Crystal, Case, Theory, Remark, Stable charge state at the VBM of amorphous Al2O3 [e], q at E_F = E_CBM of amorphous Al2O3 [e]
O vacancy with added F near the amorphous Al2O3/amorphous SiO2 interface, "a-Al2O3 side of interface 2, d = 0.5 Å", HISS, one site in one model; shallow levels aren't counted, 1, -1